Calculated properties

A neutral Mo vacancy in Mo (molybdenum) (Im3̄m, no. 229) was studied in optB86b-vdW on r2SCAN geometries (remark: not checked against measurements), where its formation energy E_f equals 2.90 eV.
Within DFT (PBEsol), Be on Zn's site in zinc-blende ZnSe (F-43m) (neutral) (remark: a lower structure may have been missed; this charge state may not be the stable one) is found to have a d(Be–Se) for the 4 closest Se atoms of 2.27 Å and a stretching force constant between beryllium and each of its 4 nearest selenium atoms of 3.1 eV/Å².
Within ωB97M-V/SMD//B3LYP-D4 with 12 explicit outer waters plus a DLPNO-CCSD(T) correction found without them, the aqueous equilibrium [TeOF4(OH)]⁻ + HF ⇌ [TeOF5]⁻ + H2O (remark: not checked against measurements, and ωB97M-V/SMD's mean absolute error on binding constants is 1.8 log units) is found to have a base-10 logarithm of the equilibrium constant at 25 °C of -4.3.
Within DFT (r2SCAN), oxygen interstitial impurity at the Σ75 asymmetric boundary in bcc tungsten ((3 4̄ 0)/(2 1̄1 10), 52.2° misorientation) (site 2 of 117, sorted from most to least stable with an ML potential, 0.66 solute atoms nm⁻²) (remark: not checked against measurements) is found to have a segregation energy relative to the most stable bulk W site (negative = bound) of -3.32 eV.
(dimethylamino)trimethylsilane adsorbed on NH₂-functionalized α-cristobalite SiO₂(101) (4.9 groups nm⁻²) (supercell area of 1.63 nm²) was studied in ωB97M-V//r2SCAN+rVV10 (remark: not checked against measurements; the slab has a lower form; the surface is metastable, as it has a lower form), where its adsorption energy for molecular (undissociated) adsorption, negative if favourable equals -0.68 eV.
A surface Al atom (bonded to 6 O; 0.7 Å below the adsorbate-free surface's top heavy atom) beside the adsorbed product of the step SiMe3Cl → SiMe3* + Cl* on bare α-Al2O3(0001) (coverage 0.73 per nm²) was studied in r2SCAN ΔSCF on r2SCAN+rVV10 geometries (remark: its lab check passed, but had no case like this; the product may have lower forms), where its Al 2p3/2 relative binding energy (substrate line set to zero) equals 0.03 eV, its Al 2p3/2 initial-state shift vs. the substrate line equals -0.08 eV and its relaxation contribution to the Al 2p3/2 chemical shift with respect to the substrate peak equals 0.11 eV.
a substrate-free Hf₀.₅Zr₀.₅O₂ film with a thickness of 4 cation layers, cut parallel to the (010) plane of the polar Pca21 crystal (polar axis c, Hf and Zr in alternate planes, in-plane lattice relaxed, with areas as cut, bare) was studied in r2SCAN+rVV10 (remark: not checked against measurements), where its avg. cation Bader charge, cation layer no. 1 from surface, avg. of both faces equals 2.58 e and its avg. cation Bader charge, cation layer no. 2 from surface, avg. of both faces equals 2.66 e.
Within DFT (r2SCAN), a Ga atom (neighbours O at 1.82, 1.83, 1.84 and 1.93 Å; nearest metal Ga at 3.09 Å) in a-InGaZnO (In:Ga:Zn = 1:3:2) (quenched sample no. 5, free of defects) (remark: not checked against measurements; a learned potential made the glass) is found to have an initial-state Ga 1s core-level shift (CLS) from the mean Ga binding energy in the defect-free film of -0.15 eV.
Within B2GP-PLYP-D3(BJ)//ωB97X-D3(BJ), the gas-phase dissociative electron attachment e⁻ + Mn(CO)4 → Mn(CO)3⁻ + CO (remark: not checked against measurements; the double hybrid and the other functionals disagree; a ground state's spin is unsure; spin-contaminated) is found to have a thermodynamic threshold energy at 0 K of 1.54 eV.
Within r2SCAN+rVV10, a single Mo atom adsorbed on Ta(110) at a biaxial strain of −1.5% (remark: this method missed its lab check on metal adatoms) is found to have an adatom adsorption energy, E_ads = E(slab+atom) − E(slab) − E(atom) of -4.880 eV.
Within HSE06 (partly with r2SCAN force constants) + T-matrix, an In substitutional on B in c-boron monophosphide (charge state q = 0) (remark: not checked against measurements; from a small supercell, whose images affect the defect strongly) is found to have a frequency of resonant phonon scattering of 3.4 THz.
gaseous TaO(OMe)2⁻ (singlet, anion of: dimethoxooxotantalum) was studied in ωB97X-D3(BJ), where its shortest distance from the central tantalum atom to a ligand oxygen atom equals 1.747 Å, its maximum centre-to-ligand Ta–O distance equals 1.943 Å, its minimum bond angle θ(O–Ta–O) equals 116 ° and its max. bond angle O-Ta-O equals 129 °.
Within rev-vdW-DF2, the reaction Ru(Me-amd)2(CO)2(g) + 6 AlH3(N(CH3)3)(g) → RuAl6(s) + 6 N(CH3)3(g) + 2 CH3CHNCH3(g) + CH3NCH2(g) + 2 CO(g) + 7 H2(g) + NH3(g) (Me-amd: N,N'-dimethylacetamidinate) (remark: this method missed its lab check, putting depositions too far uphill) is found to have a ZPE-uncorrected reaction energy (electronic energies only) of 0.27 eV, a Gibbs free energy change at 200 °C for gaseous reactants and products each at 1 bar of -7.46 eV, a Gibbs free energy change at 300 °C for gaseous reactants and products each at 1 bar of -8.99 eV and a Gibbs free energy change at 400 °C for gaseous reactants and products each at 1 bar of -10.53 eV.
the bond-breaking attack of water aided by ethylenediamine on the Si–Si bond of the Si model cluster Si(OH)₃-SiH₃ in aqueous solution (3 added explicit waters, c(etchant) = 1 mol/L, along the associative path) was studied in LC-ωPBE-D3(BJ)/SMD//B3LYP-D4 (remark: this method missed its lab check), where its ΔG‡(25 °C, largest rise from reactants or any earlier minimum) equals 57.3 kJ/mol and its log10(k_Eyring/s⁻¹) per bond at 25 °C with 1 mol/L etchant equals 2.8.
Within r2SCAN+rVV10//rev-vdW-DF2, copper (111) substrate carrying an adsorbed layer of atomic boron (A = 0.9 nm²) (remark: lies above a mixture of thinner and denser layers in rev-vdW-DF2) is found to have a mean energy of formation per adsorbate from BH₃(g) and H₂(g) at 4.4 per nm² of -0.28 eV, a mean energy of formation per adsorbate from BH₃(g) and H₂(g) at 6.7 per nm² of -0.57 eV, a mean energy of formation per adsorbate from BH₃(g) and H₂(g) at 8.9 per nm² of -0.63 eV, a mean energy of formation per adsorbate from BH₃(g) and H₂(g) at 11.1 per nm² of -0.70 eV, a mean energy of formation per adsorbate from BH₃(g) and H₂(g) at 13.3 per nm² of -0.79 eV and a mean energy of formation per adsorbate from BH₃(g) and H₂(g) at 15.5 per nm² of -0.77 eV.
the dissociation of adsorbed Al(N(CH₃)₂)(Me-amd) into Al(N(CH₃)₂)* and Me-amd* on Al/Ir-terminated IrAl(110) (Me-amd: N,N'-dimethylacetamidinate) was studied in optB88-vdW//rev-vdW-DF2 (remark: this method puts whole depositions too far uphill), where its reaction energy E_rxn, non-interacting separate adsorbates equals 0.66 eV.